DFT results

Crystal & Space group & Method & Remark & Result \\
\hline
Sr2Sc2O5 & P4/mmm & HSE & doubtful & hole mass (harmonic mean over directions) 1.122 m_e \\
TeS2 & P41212 & DFT-LDA & - & volume 23.9 Å³/atom \\